Computed values

Task: estimate the PBEsol result for tetragonal GaBa4 (#87).
Answer: bulk modulus K 12 GPa

Q: What does PBEsol give for trigonal CoYKCl6 (#149)?
A: The bulk modulus K is 18 GPa.

Q: What does optB88-vdW give for CsZnP (P-6m2)?
A: The bulk modulus K is 41 GPa.

Task: estimate the MACE-MPA-0 (machine-learned potential) result for rhombohedral GaTi3Mn2S8 (#166) (on the lattice of Mn2Cr3GaS8).
Answer: bulk modulus K 88 GPa

Q: What does GAM give for wurtzite zinc polonide?
A: The bulk modulus K is 28 GPa.

Q: What does PET-OMat-S (machine-learned potential) give for TaVW6 (Cmmm)?
A: The bulk modulus K is 268 GPa.

Task: estimate the SevenNet-0 (machine-learned potential) result for monoclinic ZnPb2NSb (#11).
Answer: bulk modulus K 26 GPa

Q: What does PET-OMat-S (machine-learned potential) give for tetragonal Ga3Rh2Fe (#123)?
A: The bulk modulus K is 177 GPa.